When an O atom (bonded to 1 In, 2 Ga and 1 Zn; 3.48 Å from the defect) at interstitial H (charge +1; as a hydroxyl; nearest metals Zn at 2.4 Å, Zn at 2.4 Å, In at 2.5 Å, Ga at 2.6 Å and Ga at 2.9 Å) in non-crystalline InGaZnO4 formed by cooling at 3 kelvin per picosecond is calculated with r2SCAN (remark: such values missed their lab check; a learned potential made the glass; includes a lasting rearrangement of the glass), the ¹⁷O NMR quadrupolar coupling parameter C_Q is 2.02 MHz and the asymmetry parameter of the nuclear quadrupole interaction is 0.63.